* orthorhombic ordered Ga0.25Al0.75P (Pmm2), point defect Sn_Al (site 1 of 2), 1 in 12: DFT (r2SCAN) (remark: doubtful) substitution energy 2.50 eV
* LaAl4 (Immm), Hf substituting for La, 1 in 5: DFT (r2SCAN) (remark: doubtful: it includes the strain energy of another functional's geometry) substitution energy 2.77 eV
* orthorhombic Ga6Al2As7Sb (Pmm2), point defect N_As (site 3 of 4), 1 in 14: PET-MAD-S 1.6 (machine-learned potential) substitution energy 1.02 eV
* tetragonal CuHg2GaS4 (I-4), point defect Al_Hg (site 1 of 2), 1 in 8: DFT-PBEsol substitution energy -1.01 eV